First-principles data

WC predicts that neutral interstitial N in Hf3B2Bi in P63/mmc, #194 (36-atom cell, from the pure elements) (remark: doubtful: it includes the strain energy of another functional's geometry) has a ΔEf of -1.53 eV.
rev-vdW-DF2 predicts that a neutral H interstitial in TiHfTaSe6 in P3m1 (36-atom cell) has an electronic density of states near the Fermi level (within about 0.4 eV) of 0.408 states/eV per atom.
vdW-DF-C09 gives the (110) Cr4W surface in I4/m, #87 (4.6 Å film) a calculated band gap of 0.00 eV.
HSE gives ScSbO4 in I41md, #109 a calculated largest Eg near the Fermi energy of 2.926 eV and a calculated energy gap between occupied and unoccupied states of 2.926 eV.
GGA-PBEsol gives the (100) TaMg2N3 surface in Cmc21, #36 (15.2 Å film) a VBM depth below vacuum of 4.80 eV.
LDA gives the (10-11) surface of Co2PdNi2 in R-3m (8.8 Å film) a vacuum work function of 5.07 eV.
rMS-RPBEl predicts that a neutral Si-on-Au antisite in AuV4SiC2 in P-6m2, #187 (32-atom cell, from the pure elements) (remark: doubtful: it includes the strain energy of another functional's geometry) has a ΔEf of -0.15 eV.
GGA-PBEsol gives Ni5CoZrSi6 in Cmm2, #35 a ZrCo6Si6–ZrNi6Si6 mixing energy (P6/mmm endmembers as reference) of 2.045 meV/atom.
GGA-PBEsol gives Bi substituting for Sb in CsRbCd2Sb2 in P-3m1 (1 in 8) a substitution energy E_sub of 0.27 eV.
GGA-PBEsol predicts that L1₂-ordered AgPt3 (remark: doubtful) has an avg. Fermi velocity vF of 4.042 10⁵ m/s.
LDA predicts that a Zn dopant on a Li site (site 2 of 2) in YLaLi2Te4 in P2/m, #10 (1 in 8) has a calculated largest Eg near the Fermi energy of 0.805 eV and a calculated energy gap between occupied and unoccupied states of 0.000 eV.
GGA-PBEsol predicts that Al4In2P3Sb3 in P3m1, #156 has an elastic stiffness c33 of 118.4 GPa, an elastic stiffness c44 of 25.22 GPa, a νH of 0.291 and a Vickers hardness (empirical model) of 4.292 GPa.
PET-OMat-S (machine-learned potential) gives Fe6SiGe2 in P-62m, #189 a formation enthalpy of -0.17 eV/atom.
HSE gives Ga substituting for As in Sc4AsS4 in I4/m (1 in 4) an electronic density of states near the Fermi level (within about 0.4 eV) of 0.246 states/eV per atom.
r²SCAN gives a (100) thin film of Al2Ti2Hf (about 7 Å thick (on the ordered crystal's own axes), with In for the outermost Al) a vacuum work function of 4.02 eV.
HISS+SOC predicts that a Bi dopant on a Ti site (6-fold site) in ZnTi4N3 in P63/mmc, #194 (12.5% Bi) has an electronic density of states near the Fermi level (within about 0.4 eV) of 0.300 states/eV per atom.